MEAM (force field) predicts that the (100) surface of Co2Pt (space group Pnma) (5.1 Å film) (remark: doubtful: this method may have relaxed the cell to another structure than the given one) has a surface energy of 2.8 J/m².
HSE06 gives a Ta₃O₇F(0 1 0) slab (space group Cmmm) (16.0 Å slab) a surface energy of 1.2 J/m².
LDA gives a CaMgBi(1 0 0) slab (space group I4/mmm) (6.8 Å slab) (remark: doubtful: it includes the strain energy of another functional's geometry) a surface energy of 1.0 J/m².
PBEsol predicts that a Ti₂NbPd(1 1 0) slab (space group P4/mmm) (4.5 Å slab) has a surface energy of 2.1 J/m².